Calculated properties

harmonic transition-state theory on optB88-vdW//rev-vdW-DF2 gives CH3CCCCH2* + O* → CH3CCCCH* + OH* on Mo(110) (remark: the same calculation in rev-vdW-DF2 missed its lab check on barriers) a base-10 logarithm of the per-site forward rate constant in s⁻¹ at 200 °C and unit coverages of -0.3, a base-10 logarithm of the per-site forward rate constant in s⁻¹ at 300 °C and unit coverages of 2.0, a base-10 logarithm of the per-site forward rate constant in s⁻¹ at 400 °C and unit coverages of 3.7 and a log10 of the reverse reaction rate per site in s⁻¹ at unit coverages and 300 °C of 6.4. harmonic transition-state theory on r2SCAN+rVV10//rev-vdW-DF2 gives the reaction Ru(cyclo[C(C(CH3)2)CHCHC(CH3)CHCH])* → Ru* + cyclo[C(C(CH3)2)CHCHC(CH3)CHCH]* on Ru(0001) (remark: the same calculation in rev-vdW-DF2 missed its lab check on barriers; the barrier may be too low, as DFT didn't follow the whole path) a lg(k_fwd/s⁻¹) at 200 °C of 7.2, a lg(k_fwd/s⁻¹) at 300 °C of 8.0, a lg(k_fwd/s⁻¹) at 400 °C of 8.5 and a log10 of the reverse reaction rate per site in s⁻¹ at unit coverages and 300 °C of 4.6.